First-principles data

We ran r²SCAN+rVV10 with HSE06 band edges on Cd_{As} in alpha-As₂Te₃ (C2/m) (at the 4i position with 6 Te nearest neighbours at 2.87 Å on average) (remark: this method missed its lab check) and found that its most positive thermodynamically stable charge state is 0.00 e and its minimum stable charge state is -1 e.
We ran r²SCAN with HSE06 band edges on Ce on Zr's site in HfZrO4 (P-1) (an ordered alloy) (remark: a further charge may be stable; not checked against measurements) and found that its most positive thermodynamically stable charge state is 0.00 e and its minimum stable charge state is -1 e.